[RPBE at r2SCAN's lattice] alpha-quartz GeO2 in P3121, vacancy of O next to interstitial H, charge +1, C1 symmetry, local vibrational mode: the 3rd highest of 4, a bend or wag of H across its bond to O, in a phonon gap (remark: its lab check passed, but had no case like this): harm. freq. = 707 1/cm
[G0W0@ωB97X-D3(BJ)//ωB97X-D3(BJ)] gaseous CuCl(CO), name: carbonylchlorocopper (remark: not checked against measurements): binding energy of occupied level 7, counted from the highest, with levels of like energy grouped = 18.2 eV, binding energy of occupied level 8, counted from the highest, with levels of like energy grouped = 21.1 eV, binding energy of occupied level 9, counted from the highest, with levels of like energy grouped = 23.3 eV, binding energy of occupied level 10, counted from the highest, with levels of like energy grouped = 37.3 eV
[transition-state theory with Eckart tunneling on r2SCAN-D4//ωB97X-D3(BJ)] Si(CH3)3 + CH3Cl abstraction channel of the gas-phase SiCl(CH3)3 + CH3 reaction: log₁₀ of the rate coefficient in cm³ molecule⁻¹ s⁻¹ at 100 °C in the high-pressure limit = -33.1, log₁₀ of the rate coefficient in cm³ molecule⁻¹ s⁻¹ at 200 °C in the high-pressure limit = -28.8, log₁₀ of the rate coefficient in cm³ molecule⁻¹ s⁻¹ at 300 °C in the high-pressure limit = -25.9, log₁₀ of the rate coefficient in cm³ molecule⁻¹ s⁻¹ at 400 °C in the high-pressure limit = -24.0
[TASK on r2SCAN geometries] Be-doped InSb (F-43m, 4.5×10²⁰ cm⁻³, 3.12% of In sites substituted), periodic impurity array (q = 0), undoped r2SCAN+rVV10 latt. params., w/o SOC (remark: the same calculation in HSE06 missed its lab check): shift of the absorption edge to higher energy = 0.433 eV, optical effective mass of holes m*_opt = 0.371 m_e, ħω_p = 1.29 eV
[r2SCAN on HSE06 geometries] baddeleyite (O2Zr), In-on-Zr substitution (In_Zr), charge 0, spin 1/2, about C1 symmetry, nucleus: Zr with 7 O at 2.09 to 2.20 Å, 2.09 Å from the atom with the most spin (remark: a lower, rearranged state exists): e²qQ/h (⁹¹Zr) = -34.9 MHz, Voronoi spin population of the atom = -0.018 electrons
[rev-vdW-DF2] Mo(PF3)5 adsorbed on Mo/Si-terminated tetragonal MoSi2(110) (remark: this method missed its lab check): formation energy referenced to solid Mo and gas-phase HF, PH3 and H2 = -10.41 eV
[ωB97M-V/SMD//B3LYP-D4] aqueous cleavage of the Si-Si bond of Si(OH)3-Si(OH)3 (a cluster model of silicon) by water, associative pathway in pure water, 3 extra explicit H2O (remark: this method missed its lab check): gas-phase electronic energy component of the Gibbs free energy of activation at 25 °C = 52.0 kJ mol⁻¹, continuum solvation correction ΔΔG_solv to the free-energy barrier at 25 °C = -8.4 kJ mol⁻¹, zero-point vibrational energy (ZPVE) contribution to the Gibbs energy of activation at 25 °C = 12.2 kJ mol⁻¹, ΔH_therm contribution to ΔG‡(25 °C) = -6.1 kJ mol⁻¹, −TΔ‡S (25 °C) = 57.7 kJ mol⁻¹
[LAK on r2SCAN geometries] amorphous multicomponent oxide with In, Ga and Zn cations in a mole ratio of 3:2:1, In atom (bonded to 5 O; 2.64 Å from the defect) at an O vacancy (charge +2; the missing O was bonded to 4 In; nearest metals In at 2.4 Å, In at 2.4 Å, In at 2.6 Å, In at 2.7 Å and Ga at 3.3 Å) (remark: such values missed their lab check, which had only other elements; a learned potential made the glass; includes a lasting rearrangement of the glass): C_Q (e²qQ/h) of ¹¹⁵In = 231 MHz
[r2SCAN+rVV10] Si0.5Ge0.5(100)(2×1) with two H per dimer (one on each atom), etch step (*Si)GeF3 + HF(g) + H2O(g) → *SiH + GeF4(g) + H2O(g) (HF breaking the last Ge-Si back bond, with H2O as the proton's relay; once the site has reacted with 2 HF), surface Ge with pre-reaction bonds to F of 1.73, 1.75 and 1.75 Å and to Si of 2.39 Å, of which the 2.39 Å one breaks, lateral cell area 1.22 nm² (remark: not checked against measurements; may include the relief of strain in an etched pit; one random arrangement of the alloy): energy of reaction for infinitely separated reactants and products = 0.25 eV, final-state energy relative to the separated reactants (products still adsorbed) = -0.72 eV, total desorption energy of the two gaseous products = 0.97 eV
[RPBE ΔSCF on r2SCAN+rVV10 geometries] Cu(111) (clean surface), O atom (bonded to C and Si) of intact adsorbed SiMe(OMe)3, 1.14 nm⁻² coverage (remark: not checked against measurements; the hole is probably overscreened in this small cell; a charge-transfer final state, so the main line may lie higher): core-level O 1s binding-energy shift (relative to O bonded to C and Si in gaseous SiMe(OMe)3, after adding the adsorbate-free surface's work function) = 0.12 eV
[GGA-PBEsol] α-cristobalite SiO2(101) surface with 4.9 single silanol groups per nm², band of the O-H stretch of hydrogen-bonded OH bonded to Hf and Si (one mode per cell) at the reacting site before the step O-HfCl3* + H2Se → O-HfCl2(SeH)* + HCl (earlier: HfCl4 binds at O-H and loses Cl as HCl), 1.6 nm² per periodic cell: average bond length for the stretching mode = 0.998 angstrom
[GGA-PBEsol] otherwise H-covered Si(110), band of the Si-H stretch of SiH bonded to Ge and two Si (one mode per cell) at the reacting site after the step SiH2Cl2(g) → SiHCl2* + H* (at two bonded surface atoms (bare Ge and bare Ge)), 1.3 nm² cell (remark: not checked against measurements; the product may have lower forms): integrated IR absorption intensity per cell, polarised along the surface normal = 0.4 km/mol
[HISS] O at an interstitial site in amorphous In-Zn oxide (In:Zn = 1:2 at. ratio), at a site where it rests at charge 0 as a peroxide ion, with O bonded to In at 2.18 Å, In at 2.23 Å, In at 2.32 Å, and O bonded to Zn at 2.02 Å, Zn at 2.05 Å, Zn at 2.27 Å (remark: a learned potential made the glass; not checked against measurements, and a related check on crystals missed; a single hole may be bound too weakly; one site in one model; a lower form exists; includes a lasting rearrangement of the glass; a lower form of another sort isn't counted): (−1/−2) double acceptor level below the conduction band = 1.70 eV, (−1/−2) double acceptor level above the valence band = 1.14 eV
[RPBE//rev-vdW-DF2] the reaction SiHF* → SiF* + H* on Si-terminated HfSi(210) (axes b < c < a): activation energy from the adsorbed reactant = 0.49 eV
[rev-vdW-DF2] reaction AlH3(N(CH3)3)* → AlH2(N(CH3)3)* + H* on Ru(0001) precovered with 1.3 hfac per nm², 1.59 nm² cell, hfac: hexafluoroacetylacetonate (remark: this method missed its lab check on clean surfaces' barriers): transition-state level on the energy profile, with the gas-phase reactant as zero = -4.53 eV
[r2SCAN+rVV10//rev-vdW-DF2] the reaction 3 MoF6(g) + 7 SiH3CH3(g) → Mo3Si(s) + 6 SiF3CH3(g) + 21/2 H2(g) + CH3(g) (remark: this method missed its lab check, putting depositions too far uphill): reaction energy (electronic) = -21.10 eV, free energy of reaction, ΔG_r, at 200 °C and a partial pressure of 1 bar for each gas = -25.36 eV, free energy of reaction, ΔG_r, at 300 °C and a partial pressure of 1 bar for each gas = -26.17 eV, free energy of reaction, ΔG_r, at 400 °C and a partial pressure of 1 bar for each gas = -26.99 eV
[DD-PBE0 on HSE06 geometries] w-AlN, Ti-on-Al substitution (Ti_Al), charge -1, spin 1, about C3v symmetry, nucleus: N with 3 Al at 1.83 to 1.85 Å and 1 Ti at 2.07 Å, 2.07 Å from the atom with the most spin, mean of 3 alike: ¹⁴N isotropic hyperfine coupling constant = -1.91 MHz, axial part b of the ¹⁴N hyperfine interaction (A∥ = a_iso + 2b) = 0.50 MHz, ¹⁴N quadrupole coupling constant e²qQ/h = -0.70 MHz, Voronoi spin population of the atom = 0.045 electrons
[r2SCAN+rVV10] α-In2Se3-type monolayer Ga2SSe2 (S-Ga-Se-Ga-Se, bottom to top), energy zero: polar form, fourfold metal down, structure: AbCaB, sixfold metals, middle anion centred, lattice of the polar form (remark: not checked against measurements): energy relative to the polar phase = 401.47 meV per 5-atom cell
[r2SCAN on HSE06 geometries] o-HfO2 in Pca21, Y–Al defect pair (Y_Hf–Al_Hf), charge -1, spin 1/2, about C1 symmetry, nucleus: Hf with 7 O at 2.06 to 2.22 Å, 3.58 Å from the atom with the most spin (remark: this charge is never the stable one; the electron may be partly the host's own; the isotropic part lacks core polarization): A_iso(¹⁷⁷Hf) = -10.5 MHz, axial part (A∥ − A_iso)/2 of the ¹⁷⁷Hf hyperfine tensor = 0.23 MHz
[transition-state theory with Eckart tunneling on ωB97M-V//ωB97X-D3(BJ)] protolytic elimination of HCl from WH3Cl3 + H2 to form WH4Cl2 in the gas phase (remark: this method missed its lab check on rates; a lower saddle may exist): base-10 logarithm of the high-pressure-limit probability of reaction per collision at 100 °C = -20.8, base-10 logarithm of the high-pressure-limit probability of reaction per collision at 200 °C = -17.0, base-10 logarithm of the high-pressure-limit probability of reaction per collision at 300 °C = -14.6, base-10 logarithm of the high-pressure-limit probability of reaction per collision at 400 °C = -12.8
[r2SCAN-D4/SMD//B3LYP-D4] cleavage of the Si–Si bond in the Si cluster model SiH(SiH3)2-SiH3 by aqueous F⁻, no additional explicit H2O molecules, 1 mol/L etchant, associative route (remark: this method missed its lab check; no saddle was found, so a constrained structure stands in for it; with so few waters the separated reactants lie too high, so the etchant seems too reactive): G(TS2) − G(separated reactants) for the Si–Si bond-breaking step at 25 °C = 42.1 kJ mol⁻¹
[r²SCAN] amorphous In-Zn oxide (In:Zn = 1:1), O atom (bonded to 4 In; to 3 In without the defect; 3.44 Å from the defect) at interstitial H (charge -1; as a hydroxyl; nearest metals Zn at 2.5 Å, In at 2.6 Å, In at 2.8 Å, Zn at 2.8 Å and In at 3.5 Å) (remark: such values missed their lab check; a learned potential made the glass; it may ionize in a larger cell; metals trap two of the electrons, and in HSE06 such forms are almost never as stable as charge +1; includes a lasting rearrangement of the glass): nuclear quadrupole coupling constant C_Q of ¹⁷O = 2.92 MHz, EFG asymmetry parameter η = 0.49
[GGA-PBEsol] β-Si3N4(10-10) covered with NH2 (4.5 nm⁻²) and NH (4.5 nm⁻²), band of the antisymmetric Si-N stretch of NH bonded to two Si (one mode per cell) at the reacting site after the step N-H* + SiMe3(NMe2) → N-SiMe3* + HNMe2, 1.3 nm² per periodic cell (remark: not checked against measurements; the product may have lower forms): integrated IR absorption intensity per cell, polarised along the surface normal = 140 km/mol
[r²SCAN] single hydrogen atom at an oxygen vacancy site in amorphous In-Ga-Mg oxide, cation ratio In:Ga:Mg = 1:1:1, one H–In bond (1.80 Å) and one H–Mg bond (2.37 Å), first O neighbour of H at 2.71 Å, defect in the -1 charge state (remark: a learned potential made the glass; this method's wavenumbers just missed their lab check): maximum harmonic vibrational wavenumber of H = 1478 1/cm, Bader charge of H = -0.48 e